First-principles data

1. molybdenum disulfide, primary knock-on molybdenum atom, 2H structure, 6-fold S coordination, 150 atoms per simulation cell, 0 K, r2SCAN+rVV10 lattice, initial velocity ≈3° from [-1010] and 38° from one of the atom's outgoing bond vectors, along a line missing the S 1.9 Å ahead by 1.5 Å, single 42.8 eV recoil event: r2SCAN molecular dynamics ΔE_pot at 765.1 fs (relative to the pristine crystal) 21.85 eV, ΔE_pot at 1147.15 fs (relative to the pristine crystal) 16.44 eV